Calculated properties

## tetragonal Ra2PbMoO6 in I4/m, no. 87
r2SCAN results
crystallographic density D_x: 8.51 g cm⁻³
energy relative to the most stable decomposition products: 62 meV per atom
cohesive energy (E_coh): 5.22 eV per atom

## tetragonal Sr2MnCd2As2O2 in I4/mmm, no. 139
r2SCAN results
volume per atom: 19 Å³/atom

## orthorhombic Na3P11 in Pbcn, no. 60
HSE06 results
calculated VBM–CBM gap: 2.6 eV

## hexagonal barium peroxide (BaO2) in P63/mmc, no. 194
r2SCAN results
crystallographic density D_x: 4.81 g cm⁻³
energy relative to the most stable decomposition products: 248 meV per atom
cohesive energy (E_coh): 4.41 eV per atom
lab value: BaO2 (tetragonal, I4/mmm): density = 5.43 g/cm³

## orthorhombic NiMnO3 in Cmcm, no. 63
r2SCAN+rVV10 results
heat of formation: -1.5 eV per atom

## monoclinic Li9Fe5O14 in C2/m, no. 12, double counting: following, kelvin: 600
PBEsol+DMFT at 600 K, paramagnetic results
DMFT band gap in the paramagnetic phase: 0.0 eV
largest persistent on-site moment along one axis in the paramagnetic DMFT solution: 4.6 μ_B
largest DMFT instantaneous local moment m_inst along the spin quantisation axis: 4.66 μ_B

## trigonal KNaThF6 in P-3, no. 147
r2SCAN results
crystallographic density D_x: 5.22 g cm⁻³
energy relative to the most stable decomposition products: 7 meV per atom
cohesive energy (E_coh): 5.33 eV per atom
lab value: density = 4.985 g/cm³ (direct density measurement)

## monoclinic RbK2ScF6 in P21/c, no. 14
HSE06 results
calculated smallest direct band-gap energy E_g,dir: 8.83 eV